First-principles data

Calculations on Al4BaS7 [Pmn21, No. 31] (300 K) with r²SCAN yield an intragrain lattice thermal conductivity along a for a grain size of 100 nm of 0.68 W/m-K, a phonon thermal conductivity in the b direction inside one 100 nm grain of 1.0 W/m-K and a κ_L ∥ c (within one 100 nm grain) of 1.4 W/m-K.
Calculations on Ga2ZnSe4 [P-42m, No. 111] with r²SCAN+SOC yield an intrinsic carrier concentration at 900 K of 2.3e+15 cm^-3.
Calculations on delafossite ScAgO2 with r²SCAN yield a Δa/a (%) per 1% ΔV/V of 0.41 and an axial strain ε_c (%) at a volume strain of 1% of 0.18.
Calculations on Cd2HgSeS2 [Cmc21, No. 36] with r²SCAN+SOC (remark: The undoped crystal's own electrons and holes change the coefficient by 10 μV/K or more up to 10¹⁸ per cm³ at 900 K, and the second set's often at heavier doping and lower temperature too. Those values hang on the gap, and on giving electrons and holes the same relaxation time. r2SCAN usually makes a gap too narrow. HSE06 gives these bands a gap of 1.34 eV) yield an undoped thermopower at 600 K with ∇T along a of -559 μV K⁻¹, an undoped thermopower at 900 K with ∇T along a of -371 μV K⁻¹, a Seebeck tensor component S_bb at 600 K without doping of -560 μV K⁻¹, a Seebeck tensor component S_bb at 900 K without doping of -366 μV K⁻¹, a thermoelectric power of the undoped crystal parallel to the c axis at 600 K of -593 μV K⁻¹ and a thermoelectric power of the undoped crystal parallel to the c axis at 900 K of -383 μV K⁻¹.
With PBEsol+U, we obtain for MnPS3 [C2/m] a total (electronic + ionic) dielectric constant of 9.3.
With r²SCAN+SOC, we obtain for n-type carriers in MgAgAs-type NiErSb (remark: The undoped crystal's own electrons and holes change the coefficient by 10 μV/K or more up to 10¹⁹ per cm³ at 600 K and up to 10²⁰ at 900 K, and the second set's often at heavier doping and lower temperature too. Those values, of which some even have their sign reversed, hang on the gap, and on giving electrons and holes the same relaxation time. In the DFT code and without spin-orbit coupling, HSE06 gives these bands a gap of 0.42 eV) a Seebeck coefficient S at T = 600 K and doping concentration 1e+18 cm⁻³ of 0 μV K⁻¹, a Seebeck coefficient S at T = 600 K and doping concentration 1e+19 cm⁻³ of -341 μV K⁻¹, a Seebeck coefficient S at T = 600 K and doping concentration 1e+20 cm⁻³ of -290 μV K⁻¹ and a Seebeck coefficient S at T = 600 K and doping concentration 1e+21 cm⁻³ of -110 μV K⁻¹.
With r²SCAN+SOC, we obtain for p-type carriers in Sc2S3O12 [R-3c, No. 167] a peak thermoelectric power factor per relaxation time at 300 K of 4.6 ×10¹⁰ W/(m K² s), a peak thermoelectric power factor per relaxation time at 600 K of 7.3 ×10¹⁰ W/(m K² s) and a peak thermoelectric power factor per relaxation time at 900 K of 8.5 ×10¹⁰ W/(m K² s).
With r²SCAN+U, we obtain for CaNi3P4O14 [P21/c, No. 14] (300 K) a cutoff frequency for 50% of the phonon heat transport of 68 1/cm and a cutoff frequency for 90% of the phonon heat transport of 178 1/cm.
Calculations on Al2GaN3 [Cm, No. 8] (300 K) with r²SCAN yield a cutoff frequency for 50% of the phonon heat transport of 99 1/cm and a cutoff frequency for 90% of the phonon heat transport of 278 1/cm.
Calculations on IrCs2OCl5 [Cmcm, No. 63] with r²SCAN+rVV10 and HSE06 yield an ion-clamped dielectric constant of 3.16, an ionic contribution to the dielectric constant of 2.86, an index of refraction (n) of 1.78, a linear birefringence of 0.047, a R (below E_g) of 0.078 and an electronic polarizability α_e of 24.6 Å³ per formula unit.
With r²SCAN+rVV10, we obtain for In2CaAs2 [R-3m, No. 166] (600 K) a lattice heat conductivity of 2.7 W/m-K, a k_L (no isotope scattering) of 2.7 W/m-K, a lattice thermal conductivity κ_L for 100 nm grains of 2.0 W/m-K, a lattice contribution to the thermal diffusivity of 1.7 mm²/s, an isochoric volumetric heat capacity of 1.55 MJ/(m³ K) and a heat-capacity-weighted phonon–phonon linewidth in per cent of frequency of 3.1.
With r²SCAN, we obtain for chalcopyrite-type BeSiP2 an average total dielectric constant (electronic + ionic) of 9.9, an average polar optical phonon energy ħω_po of 66 meV and a mean phonon frequency of 47 meV.